Simulation summary

- SrSe(100) [Fm-3m] covered by TiW(100) [Fd-3m] [bcc (100)]: r²SCAN+rVV10 with HSE06 band edges (remark: this method failed a lab check: a barrier's change between two metals on one substrate) electron injection barrier 0.44 eV, hole injection barrier 2.50 eV
- monolayer PtSe2 on W(111): r²SCAN+rVV10 (remark: the sheet didn't stay whole) unrelaxed work of separation W_sep 3.753 J/m2, vertical separation dz at the interface 1.71 Å, contact work function 4.221 eV, change in E_vac after adding the 2D layer 0.917 eV
- Pm-3m RbGeI3(110) on P63/mmc AgCoO2(10-14): r²SCAN+rVV10 work of separation (WoS) 1.22 J/m2, minimum distance across the interface d_min 1.84 Å, interfacial dipole -0.33 eV
- LaS(100) [Fm-3m]/KErTe2(10-14) [R-3m]: r²SCAN+rVV10 (remark: this method failed a lab check: work of separation) work of separation (WoS) 0.58 J/m2
- Fd-3m NdPt2(110) on Fm-3m CaF2(110): r²SCAN+rVV10 (remark: this method failed a lab check: work of separation) work of separation (WoS) 0.97 J/m2
- SiO2(10-10) [P3_221] covered by LaPt2(111) [Fd-3m]: r²SCAN+rVV10 with HSE06 band edges (remark: this method failed a lab check: a barrier's change between two metals on one substrate) electron injection barrier 3.27 eV, hole injection barrier 4.60 eV
- GeSe(001) [Pnma]/MoO3(100) [Pnma]: r²SCAN+rVV10 work of separation (WoS) 0.33 J/m2, minimum distance across the interface d_min 2.73 Å, interfacial dipole -1.64 eV
- ScRh3(111) [Pm-3m]/SrMg2Bi2(0001) [P-3m1]: r²SCAN+rVV10 minimum distance across the interface d_min 2.61 Å, interfacial dipole 1.17 eV
- I-42d AgAlSe2(101) on I-42d CdGeAs2(101), fit 2: r²SCAN+rVV10 with dielectric-dependent hybrid r²SCAN band edges (remark: this method missed its lab check) VBO (film relative to the substrate) -1.66 eV, CBO (film relative to the substrate) 0.66 eV
- interface of InAlP (56.25% In) with In0.4375Ga0.5625As0.125P0.875, (001) orientation, at the in-plane lattice constant of GaAs: HSE06 with spin–orbit coupling CBO (second layer relative to the first layer) -0.097 eV, VBO (first layer relative to the second layer) -0.294 eV, calculated Eg(first layer) 2.203 eV, calculated Eg(second layer) 1.812 eV
- AlAs0.1875Sb0.8125/In0.5625Ga0.4375As0.0625P0.9375 on InP(001): HSE06 with spin–orbit coupling CBO (second layer relative to the first layer) -0.420 eV, VBO (first layer relative to the second layer) 0.545 eV, calculated Eg(first layer) 1.197 eV, calculated Eg(second layer) 1.322 eV
- TiW(110) [Fd-3m] [bcc (110)]/Nb5Te4(100) [I4/m]: r²SCAN+rVV10 work of separation (WoS) 1.31 J/m2, minimum distance across the interface d_min 2.66 Å, Φ(film) − Φ(substrate) 0.52 eV
- Ca-ended CaTiO3(010) (orthorhombic perovskite structure) with a W(110) overlayer: r²SCAN+rVV10 film–substrate separation 2.21 Å
- Pmmn Cu3Al(100) on Fm-3m PbSe(111): r²SCAN+rVV10 (remark: this method failed a lab check: work of separation) work of separation (WoS) 0.56 J/m2
- MoSi2(001) [I4/mmm]/TaON(11-1) [P2_1/c]: r²SCAN+rVV10 minimum distance across the interface d_min 1.71 Å, interfacial dipole 0.13 eV
- largely disordered NiTi gate electrode on amorphous ZrO2, interfacial oxygen 2 nm⁻²: r²SCAN (remark: a learned potential made the glass; this method failed its lab check) effective work function of the metal on the dielectric 3.749 eV
- monolayer MoS2 on Au(110): r²SCAN+rVV10 with HSE06 band edges (remark: this method failed a lab check: a barrier's change between two contacts, against spectra) electron injection barrier 0.48 eV, hole injection barrier 1.597 eV
- Fm-3m LaTe(100) on P63/mmc MoS2(0001): r²SCAN+rVV10 minimum distance across the interface d_min 2.88 Å, interfacial dipole -1.95 eV
- IrSi(011) (MnP structure) with an Os(0001) overlayer: r²SCAN+rVV10 interfacial cleavage energy 4.16 J/m2, work of adhesion (lesser of the work of separation and twice the metal surface energy) 4.16 J/m2, contact angle θ 82 degrees, film–substrate separation 1.91 Å
- I4/mcm TiSb2(110) on P-1 HfZrO4(110) [baddeleyite (110)]: r²SCAN+rVV10 minimum distance across the interface d_min 1.86 Å, interfacial dipole 2.03 eV
- largely disordered Tl3Zr gate electrode on amorphous Al2O3, interfacial oxygen 7 nm⁻²: r²SCAN (remark: a learned potential made the glass) Φm of the separated electrode 4.023 eV
- largely disordered Zr3Ir gate electrode on amorphous Al2O3, interfacial oxygen 7 nm⁻²: r²SCAN (remark: a learned potential made the glass; this method failed its lab check) effective work function of the metal on the dielectric 3.471 eV
- HfC contact on BeTe(001): r²SCAN with HSE06 band edges (remark: this method failed a lab check: a barrier's change between two contacts on one III–V crystal; this method failed a lab check: a barrier's change between two nitrides or other such compounds on Si or Ge) electron injection barrier 0.82 eV, hole injection barrier 1.59 eV
- interface of CdMgS (56.25% Cd) with Al0.1875Ga0.8125As0.75P0.25, (110) orientation, at the in-plane lattice constant of Ge: HSE06 with spin–orbit coupling VBO (first layer relative to the second layer) -1.689 eV, calculated Eg(first layer) 2.959 eV, calculated Eg(second layer) 1.697 eV